First-principles data

When a missing S atom in tungstenite (tungsten disulphide) (space group P6$_3$/mmc, no. 194) (2H polytype, at the measured lattice, charge 0, atom: W with 5 S at 2.37 to 2.40 Å, 2.4 Å from the defect) is calculated with PBEsol ΔSCF on r2SCAN geometries (remark: such values missed their lab check, which had only other elements), the W 4f core-level shift relative to the perfect crystal is -0.09 eV.
We ran PBEsol ΔSCF on r2SCAN geometries on N on Se's site next to a vacancy of Se in 2H-WSe2 (space group P63/mmc) (2H polytype, at the measured lattice, charge +1, atom: W with 1 N at 1.95 Å and 4 Se at 2.50 to 2.51 Å, 1.9 Å from the defect) (remark: such values missed their lab check, which had only other elements; less sure, as charge may have moved towards the hole) and found that its W 4f core-level shift relative to the perfect crystal is 0.60 eV.